First-principles data

Crystal  Space group  Functional  Remark  Result
Ti2PtNiGe2  R3m  TASK  -  hole eff. mass (directional harmonic avg.) 0.762 m_e
potassium strontium thallium chloride (KSrTlCl6)  #149  DFT (LDA)  doubtful  hole eff. mass (directional harmonic avg.) 6.101 m_e
In2GeS  #122  HISS  doubtful  hole eff. mass (directional harmonic avg.) 0.242 m_e
ZnCd2SeTe2  #44  DFT-PBEsol  -  hole eff. mass (directional harmonic avg.) 0.141 m_e; Voigt–Reuss–Hill shear modulus 16.80 GPa; modulus of elasticity (Hill average) 45.07 GPa; Poisson's ratio from the Hill-averaged bulk and shear moduli 0.341; isotropic aggregate V_P 3.475 km/s
intermetallic LiCaBi  #186  DFT-r2SCAN  -  hole eff. mass (directional harmonic avg.) 0.590 m_e
Ba2C2Te  #12  MS-PBEl  -  hole eff. mass (directional harmonic avg.) 0.769 m_e
scandium aluminum nitride (ScAl5N6)  #115  DFT-PBEsol  doubtful  hole eff. mass (directional harmonic avg.) 1.235 m_e
thallium cadmium fluoride (Tl2CdF4)  #139  DFT-r2SCAN  -  hole eff. mass (directional harmonic avg.) 1.651 m_e
Cd5ZnS4Te2  #1  WC  doubtful  hole eff. mass (directional harmonic avg.) 0.208 m_e
CaBaGe4O10  #1  vdW-DF3-opt2  doubtful  hole eff. mass (directional harmonic avg.) 3.155 m_e
strontium zinc phosphide (SrZn2P2)  #164  PBEsol+D3(BJ)  -  hole eff. mass (directional harmonic avg.) 0.211 m_e
Na2RbTeH  #123  mBJ  -  hole eff. mass (directional harmonic avg.) 0.913 m_e
NaLiZnSeS  Cm  DFT-PBEsol  -  hole eff. mass (directional harmonic avg.) 0.581 m_e; Voigt–Reuss–Hill shear modulus 22.58 GPa; modulus of elasticity (Hill average) 56.81 GPa; maximum phonon frequency at Γ (simulation cell) 441.4 1/cm; mixing energy relative to NaLiZnSe2 and NaLiZnS2 in the P3m1 structure 5.371 meV atom⁻¹; Poisson's ratio from the Hill-averaged bulk and shear moduli 0.258
magnesium lutetium hafnium oxide (MgLu2HfO6)  #148  r2SCAN+D3(BJ)-ATM  -  hole eff. mass (directional harmonic avg.) 3.315 m_e
Rb3ClBr2  P-3m1  DFT-r2SCAN  -  hole eff. mass (directional harmonic avg.) 1.985 m_e
Mg2ZnHgS4  P-42m  HLE16  -  hole eff. mass (directional harmonic avg.) 0.833 m_e